[Mg(HSO4)(H2O)5]⁺(aq) = [Mg(SO4)(H2O)5](aq) + H⁺(aq), ligand, in any protonation state: sulfate | r²SCAN-D4/SMD//B3LYP-D4 with 12 explicit outer waters (remark: the same calculation in ωB97M-V/SMD missed its lab check; the method's mean absolute error on like measurements is 2.6 log units) | pKa at 25 °C: -0.9
reaction [Au(C3H4N2)(H2O)3]³⁺ ⇌ [Au(C3H4N2)(OH)(H2O)2]²⁺ + H⁺ in aqueous solution, ligand, in any protonation state: imidazole | r²SCAN-D4/SMD//B3LYP-D4 with 12 explicit outer waters (remark: the same calculation in ωB97M-V/SMD missed its lab check; the method's mean absolute error on like measurements is 2.6 log units) | pKa at 25 °C: -2.4
formation of the [Mn(C2H5O7P2)(H2O)4]⁻ anion by H⁺ release from aqueous [Mn(C2H6O7P2)(H2O)4], ligand, in any protonation state: 1-hydroxyethane-1,1-diphosphonate | r²SCAN-D4/SMD//B3LYP-D4 with no outer waters and a literature proton hydration energy (remark: the same calculation in ωB97M-V/SMD missed its lab check; the method's mean absolute error on like measurements is 4.0 log units) | pKa at 25 °C: 7.4
acid dissociation [Al(C2H4NO2)(H2O)4]²⁺ ⇌ [Al(C2H4NO2)(OH)(H2O)3]⁺ + H⁺ in water, ligand, in any protonation state: glycinate | PBE0-D3(BJ)/SMD//B3LYP-D4 with 12 explicit outer waters (remark: the same calculation in ωB97M-V/SMD missed its lab check; the method's mean absolute error on like measurements is 2.2 log units) | pKa at 25 °C: 2.6
formation of the [Y(C6H4O7)(H2O)5]⁻ anion by H⁺ release from aqueous [Y(C6H5O7)(H2O)5], ligand, in any protonation state: citrate | ωB97M-V/SMD//B3LYP-D4 with 12 explicit outer waters (remark: this method missed its lab check; the method's mean absolute error on like measurements is 1.6 log units) | pKa at 25 °C: 8.9 | standard Gibbs energy of reaction at 25 °C: 50.8 kJ/mol
the aqueous equilibrium [Pb(C2H3O2)(H2O)3]⁺ ⇌ [Pb(C2H3O2)(OH)(H2O)] + H2O + H⁺, ligand, in any protonation state: acetate | PBE0-D3(BJ)/SMD//B3LYP-D4 with 12 explicit outer waters (remark: the same calculation in ωB97M-V/SMD missed its lab check; the method's mean absolute error on like measurements is 2.2 log units) | pKa at 25 °C: 5.6
aqueous equilibrium [Ba(C6H5O7)(H2O)5]⁻ + 2 H2O ⇌ [Ba(C6H5O7)(OH)(H2O)6]²⁻ + H⁺, ligand, in any protonation state: citrate | ωB97M-V/SMD//B3LYP-D4 with no outer waters and a literature proton hydration energy (remark: this method missed its lab check; the method's mean absolute error on like measurements is 4.1 log units) | pKa at 25 °C: 20.3 | standard Gibbs energy of reaction at 25 °C: 116.0 kJ/mol
the aqueous equilibrium [Sc(C3H3O4)(H2O)5]²⁺ ⇌ [Sc(C3H2O4)(H2O)4]⁺ + H2O + H⁺, ligand, in any protonation state: malonate | ωB97M-V/C-PCM//B3LYP-D4 with no outer waters and a literature proton hydration energy (remark: the same calculation in ωB97M-V/SMD missed its lab check) | pKa at 25 °C: -4.5
[Cd(C3H3O4)(H2O)5]⁺ + H2O ⇌ [Cd(C3H2O4)(H2O)6] + H⁺ (aq), ligand, in any protonation state: malonate | r²SCAN-D4/SMD//B3LYP-D4 with 12 explicit outer waters (remark: the same calculation in ωB97M-V/SMD missed its lab check; the method's mean absolute error on like measurements is 2.6 log units) | pKa at 25 °C: 3.6
the aqueous equilibrium [Cu(C2H8N2)(H2O)3]²⁺ ⇌ [Cu(C2H8N2)(OH)(H2O)]⁺ + H2O + H⁺, ligand, in any protonation state: ethylenediamine | PBE0-D3(BJ)/SMD//B3LYP-D4 with 12 explicit outer waters (remark: the same calculation in ωB97M-V/SMD missed its lab check; the method's mean absolute error on like measurements is 2.2 log units) | pKa at 25 °C: 5.6
protolytic equilibrium [CeF4(H2O)4] ⇌ H⁺ + [CeF4(OH)(H2O)2]⁻ + H2O in aqueous medium | ωB97M-V/C-PCM//B3LYP-D4 with no outer waters and a literature proton hydration energy (remark: the same calculation in ωB97M-V/SMD missed its lab check) | pKa at 25 °C: 5.3
[Cr(C2H8NO)(OH)(H2O)4]³⁺(aq) ⇌ [Cr(C2H6NO)(H2O)4]²⁺(aq) + H2O(aq) + H⁺(aq), ligand, in any protonation state: ethanolamine | PBE0-D3(BJ)/SMD//B3LYP-D4 with no outer waters and a literature proton hydration energy (remark: the same calculation in ωB97M-V/SMD missed its lab check; the method's mean absolute error on like measurements is 4.1 log units) | pKa at 25 °C: -2.0
reaction [Ga(C3H4N2)2(H2O)4]³⁺ ⇌ [Ga(C3H4N2)2(OH)(H2O)3]²⁺ + H⁺ in aqueous solution, ligand, in any protonation state: pyrazole | ωB97M-V/SMD//B3LYP-D4 with 12 explicit outer waters (remark: this method missed its lab check; the method's mean absolute error on like measurements is 1.6 log units) | pKa at 25 °C: 4.1 | standard Gibbs energy of reaction at 25 °C: 23.2 kJ/mol
aqueous deprotonation with ligand loss [Sr(C6H5O2)(H2O)7]⁺ → [Sr(C6H4O2)(H2O)6] + H2O + H⁺, ligand, in any protonation state: catecholate | ωB97M-V/SMD//B3LYP-D4 with 12 explicit outer waters (remark: this method missed its lab check; the method's mean absolute error on like measurements is 1.6 log units) | pKa at 25 °C: 7.2 | standard Gibbs energy of reaction at 25 °C: 41.2 kJ/mol
the aqueous equilibrium [MoO2(HPO4)(OH)(H2O)2]⁻ ⇌ [MoO3(HPO4)]²⁻ + 2 H2O + H⁺, ligand, in any protonation state: phosphate | ωB97M-V/SMD//B3LYP-D4 with 12 explicit outer waters plus a DLPNO-CCSD(T) correction found without them (remark: the same calculation in ωB97M-V/SMD missed its lab check; the method's mean absolute error on like measurements is 1.9 log units) | pKa at 25 °C: 3.4
the aqueous equilibrium [Mn(C2H7O7P2)(H2O)4]⁺ ⇌ [Mn(C2H6O7P2)(H2O)4] + H⁺, ligand, in any protonation state: 1-hydroxyethane-1,1-diphosphonate | r²SCAN-D4/SMD//B3LYP-D4 with 12 explicit outer waters (remark: the same calculation in ωB97M-V/SMD missed its lab check; the method's mean absolute error on like measurements is 2.6 log units; a species often fell apart among outer waters) | pKa at 25 °C: -0.4